First-principles data

At the rev-vdW-DF2 level, the Pt-Cu-Al compound PtCuAl (space group #74) (pressure: 2.5 GPa) shows a density of states within about 0.2 eV of the Fermi level of 0.377 states/eV per atom. At the hybrid DFT (HSE06) level, TiMoPt4Ag2 (space group P-4m2) (on the lattice of TiMoCo4Ag2) shows a density of states within about 0.2 eV of the Fermi level of 0.545 states/eV per atom. According to WC, the La-Ni-Pt-Sn compound La<sub>4</sub>NiPt<sub>3</sub>Sn<sub>2</sub> (space group #8) has a density of states within about 0.2 eV of the Fermi level of 0.708 states/eV per atom. According to rVV10, CaScIrPt (space group Amm2) (remark: doubtful) has a density of states within about 0.2 eV of the Fermi level of 0.390 states/eV per atom and a mean Fermi velocity of 4.657 10⁵ m/s. According to BLYP, Ti2Rh (space group I4/mmm) (-1.5% uniaxial strain along [001]) has a density of states within about 0.2 eV of the Fermi level of 0.534 states/eV per atom and a mean Fermi velocity of 3.822 10⁵ m/s. According to hybrid DFT (HSE06), Pt<sub>6</sub>GaGe (platinum gallium germanide) (space group #121) ((001) in-plane biaxial strain of +1.6%, no out-of-plane cell relaxation) has a density of states within about 0.2 eV of the Fermi level of 0.419 states/eV per atom, an energy relative to the unstrained cell of 10.85 meV/atom and a mean in-plane stress, positive in tension of 6.980 GPa. According to rMS-RPBEl, the Sr-Cd-Ga compound SrCd<sub>3</sub>Ga<sub>2</sub> (space group #191) (using the SrAg<sub>3</sub>Ga<sub>2</sub> cell parameters) has a density of states within about 0.2 eV of the Fermi level of 0.281 states/eV per atom. At the r²SCAN+D3(BJ) level, Zr<sub>3</sub>S<sub>2</sub>Te<sub>4</sub> (space group #156) shows a density of states within about 0.2 eV of the Fermi level of 0.146 states/eV per atom.